With PBEsol ΔSCF on r2SCAN+rVV10 geometries, we obtain for an O atom (in C5H5MgO3; bonded to C and O; accepting an H bond from O; one of 2 alike) of the adsorbed product of the step O-Mg(C5H5)* + O3 → O-Mg(C5H5O3)* (earlier: MgCp2 binds at O-H and loses Cp as CpH) on α-cristobalite SiO2 (101) with silanol number αOH = 4.9 nm⁻² (single silanols) (coverage = 0.61/nm2) (remark: not checked against measurements; the product may have lower forms; less sure, as electrons probably drifted into a level that the hole pulls down) a core-level O 1s binding-energy shift (relative to O bonded to O in gaseous O3) of -3.46 eV.
Calculations on the (Va_O + Hf_La) complex in A-type La2O3 (charge +3, on the O site with 4 La at 2.37 to 2.45 Å, atom: O with 1 Hf at 2.15 Å and 4 La at 2.64 to 2.83 Å, 2.2 Å from the defect) with HSE06 ΔSCF on r2SCAN geometries (remark: such values missed their lab check) yield a core-level O 1s binding-energy shift (relative to the same site in the perfect crystal) of 0.70 eV and a core-level O 1s binding-energy shift (relative to the mean over O's sites in the perfect crystal) of 0.43 eV.